{"compound": "bare W(110) versus amorphous Si3N4 with 4.3 NH2 and 4.3 NH per nm²", "system": "initial uptake of MoCl5 after the inhibitor 1-hexyne (100 Pa; a full layer wherever it stays), precursor at 10 Pa", "method": "transition-state theory on rev-vdW-DF2//r2SCAN+rVV10 (no better than guessing on published processes)", "remark": "this method missed its lab check on sticking probabilities; first steps on ideal surfaces, not a film's selectivity; one patch of a glass that a learned potential made; the limits are for a further step that takes 1 s or no time; the slab has a lower form; this approach missed its lab check on selectivity; uptake on Si3N4 may be too high; uptake on W(110) is rough", "lower estimate of log10 of the relative uptake rate, W(110) vs. Si3N4, at T = 250 °C": -21.1, "lower estimate of log10 of the relative uptake rate, W(110) vs. Si3N4, at T = 400 °C": -19.9, "lower estimate of log10 of the relative uptake rate, W(110) vs. Si3N4, at T = 550 °C": -19.5, "upper bound for the uptake rate on W(110) relative to that on Si3N4, as log10, at 250 °C": -14.7, "upper bound for the uptake rate on W(110) relative to that on Si3N4, as log10, at 400 °C": -12.1, "upper bound for the uptake rate on W(110) relative to that on Si3N4, as log10, at 550 °C": -10.0}